Calculated properties

At the transition-state theory on optB88-vdW//r2SCAN+rVV10 level, the reaction O-H* + SiCl4 → O-SiCl3* + HCl on a-SiO2 (4.1 OH/nm²) (A = 1.45 nm², P = 10 Pa) (remark: r2SCAN+rVV10 missed its lab check on sticking probabilities; one patch of a glass that a learned potential made; the adsorbed and transition states count from slightly different forms of the surface; the slab has a lower form) shows an Ea(from adsorbed state, 250 °C) in the Arrhenius rate law of 1.21 eV and a lg(k/s⁻¹) for the reaction starting from the adsorbed state, 250 °C of -0.4.